Calculated properties

At the ωB97M-V/SMD//B3LYP-D4 level, the HF-aided attack of water that breaks the Ge–Ge bond of the Ge cluster model GeH2(GeH3)-GeH3 in the aqueous phase (extra explicit H2O: 3, etchant: 1 mol/L, pathway: direct, no adduct) (remark: this method missed its lab check; ωB97M-V's barriers for Ge and SiGe are far above those from measured etch rates) shows a contribution of the gas-phase electronic energy to Δ‡G at T = 25 °C of 187.4 kJ mol⁻¹, a ΔΔG‡_solv (continuum model, 25 °C) of -68.2 kJ mol⁻¹, a zero-point component ΔE_ZPE of the Gibbs activation energy at 25 °C of -4.5 kJ mol⁻¹, a thermal enthalpy term ΔH‡_therm of the Gibbs energy of activation at 25 °C of 3.3 kJ mol⁻¹ and an entropic barrier −TΔS‡ at 25 °C of 46.9 kJ mol⁻¹.